CsLaZnS3 (space group No. 63) | G0W0 with spin-orbit coupling | calculated band gap: 4.22 eV
AuIrTe4 (space group P2/m), (100) surface | r2SCAN+rVV10 | work function Φ: 5.23 eV
K2(N3)Br (space group No. 127), (102) slab | r2SCAN | r2SCAN E_ads(H2, molecular): -0.08 eV
Gd2BiI2 (space group No. 164) | r2SCAN+rVV10 | net magnetic moment μ: 0.00 μB/atom
Sr5Sn2Bi (space group No. 140) | r2SCAN+rVV10 | mass density: 4.95 g cm⁻³ | cohesive energy per atom: 3.29 eV/atom
Zr6Mn7 (space group C2/m), (100) surface, slab: large | RPBE | RPBE adsorption energy of C: 0.74 eV | RPBE adsorption energy of O: -2.36 eV | RPBE adsorption energy of C relative to that of O: 3.11 eV
RuTa3S8 (space group No. 44) | r2SCAN | net magnetic moment μ: 0.00 μB/atom
AgCuZnSnTe4 (space group No. 82) | the study of doping limits (r2SCAN, against HSE06's band edges) | n-type doping limit below the conduction band minimum: 0.105 eV | p-type doping limit relative to the valence band maximum: -0.03 eV
Pt7Al (space group No. 225) | r2SCAN | calculated band gap: 0.00 eV
wurtzite BP | the study of doping limits (r2SCAN, against HSE06's band edges) | n-type doping limit below the conduction band minimum: -0.83 eV | p-type doping limit relative to the valence band maximum: -1.19 eV
Y5Pb3 (space group No. 193) | r2SCAN | average formation energy E_f for a vacancy set: 1.61 eV
Na2AgP (space group No. 63) | r2SCAN | mass density: 3.58 g cm⁻³ | E_hull (compound itself excluded from the hull): -58 meV per atom | cohesive energy per atom: 2.53 eV/atom
Mg2MnPd6 (space group No. 136), (201) slab | r2SCAN | surface energy: 1.50 J m⁻²
NiAs-type BaO (space group No. 194) | r2SCAN | mass density: 6.19 g cm⁻³ | E_hull (compound itself excluded from the hull): 15 meV per atom | cohesive energy per atom: 5.17 eV/atom [observed: BaO (Fm-3m): cohesive energy = 5.09 eV per atom; BaO (halite, Fm-3m): density = 6.09 g/cm³ (calculated from molar volume)]
Sc2ON (space group No. 166) | r2SCAN+rVV10 | mass density: 4.49 g cm⁻³ | cohesive energy per atom: 6.86 eV/atom | DOS(EF): 0.267 per eV per atom
Cu2GaBSe4 (space group No. 82) | HSE06 | calculated minimum direct band gap: 2.12 eV | calculated electronic band gap Eg with SOC included: 2.06 eV | mass density: 5.57 g cm⁻³ | E_hull (compound itself excluded from the hull): 9 meV per atom
Pr3Sn (space group Pm-3m), (110) surface | r2SCAN | work function Φ: 2.90 eV
Cs2KSbCl6 (space group No. 225) | r2SCAN+rVV10 | net magnetic moment μ: 0.00 μB/atom
Sn5S6 (space group No. 12) | HSE06+D3 | volume per atom: 23.4 Å^3/atom
La3NbO4Br6 (space group No. 176) | HSE06 | calculated band gap: 3.42 eV
Ba3W2O9 (space group R-3c) | HSE06 | calculated band gap: 5.02 eV
AlSiCN (space group P3m1), neutral N vacancy | r2SCAN | net moment change per monovacancy (ΔM_vac): 1 μB
Mg5Rh6Sb (space group Immm) | r2SCAN+rVV10 | shear modulus G: 84 GPa | elastic modulus (E): 210 GPa
CdZn2Se2S (space group Cmc21), start: HSE06 | G0W0@HSE06 | minimum direct G0W0 band gap (HSE06 starting point): 2.89 eV | smallest vertical gap relative to the band gap Eg, both from HSE06-based G₀W₀: 0.00 eV
Fe3Al2Ge (space group No. 194) | r2SCAN | crystal elongation from the Wulff construction: 1 | degree of flatness of the equilibrium particle shape: 1 | proportion of the equilibrium particle surface occupied by the dominant facet type: 34 % | mean specific surface energy of the Wulff polyhedron: 1.63 J m⁻² | E_f of a 5 nm nanoparticle: 0.022 eV/atom | equilibrium morphology sphericity: 0.97
ZrSnTe4 (space group No. 36) | r2SCAN+rVV10 | formation energy: -0.64 eV/atom
SmCu6In6 (space group No. 71) | r2SCAN | mass density: 8.88 g cm⁻³ | E_hull (compound itself excluded from the hull): 2 meV per atom | DOS(EF): 0.21 per eV per atom
NiAs-type CoSb (space group No. 194) | r2SCAN | bulk modulus B: 112 GPa
KSbCl4 (space group No. 13) | r2SCAN | ion-clamped dielectric constant (r²SCAN): 3.37
TiRh18Zn10B8 (space group No. 127) | r2SCAN | bulk modulus B: 218 GPa
C2N2Se (space group No. 64), As(Se) | the study of a defect (r2SCAN+rVV10, along one configuration coordinate) | HR factor of the defect: 4.0 | acceptor-related photoluminescence bandwidth (room temperature): 0.344 eV
Pb2IrO6 (space group Pbcn) | r2SCAN | maximum local moment m_max: 0.47 μB | saturation magnetization: 0.00 T | unsigned degree of spin polarisation at EF: 0.00 % | energy of the lowest non-ferromagnetic order relative to the ferromagnetic state: -28 meV per magnetic atom